Calculated properties

Within r²SCAN molecular dynamics, one impact of a neutral 5 eV F atom on Cl-terminated Si(100)-(2×1) (one Cl per dimer atom) (incident along the normal, on a line that passes 1.91 Å from Si 1.2 Å below the top and 0.14 Å from Si 2.5 Å below the top, slab at 0 K) (remark: the total energy wasn't well conserved; one trajectory, not a mean) is found to have an end-of-run kinetic energy of the non-escaping atoms at t = 296 fs of 2.99 eV, an end-of-run PE gain (after 296 fs) of 1.14 eV and an E_diss (damping into the surrounding solid, end of the 296 fs run) of 0.87 eV.